TaMnCoGa (F-43m); DFT (r2SCAN); average volume per atom: 12.8 Å³ per atom